First-principles data

With hybrid DFT (HSE06), we obtain for a Cu interstitial defect (Cu_i) in tetragonal Rb3PdH5 [P4/mbm] (remark: further charges may be stable) a (+1/+3) transition level above the valence band of 0.50 eV, a (+1/+3) transition level below the conduction band of 3.30 eV, a (0/+1) donor level above the valence band of 3.00 eV, a (0/+1) donor level below the conduction band of 0.80 eV, a (-1/0) acceptor level above the valence band of 3.43 eV and a (-1/0) acceptor level below the conduction band of 0.37 eV.

With hybrid DFT (HSE06), we obtain for Mg incorporated on the Cu sublattice (Mg_Cu) in orthorhombic CuHg2InS4 [Pmn21] a (0/+1) donor level above the valence band of 0.72 eV and a (0/+1) donor level below the conduction band of 0.00 eV.

With r2SCAN with HSE06 band edges, we obtain for Li incorporated on the Sr sublattice (Li_Sr) in orthorhombic strontium zinc oxide [Pnma] (remark: further charges may be stable) a (-1/+1) transition level above the valence band of 0.34 eV and a (-1/+1) transition level below the conduction band of 3.51 eV.

With DFT (r2SCAN), we obtain for the complex formed by C incorporated on the O sublattice and F incorporated on the O sublattice (C_O–F_O) in low quartz (silicon dioxide) (remark: the host may rearrange around C_O–F_O(+3); C_O–F_O(+3) may not be converged; C_O–F_O(+1) has rearranged away from the named sites) a (+1/+3) transition level above the valence band of 0.09 eV.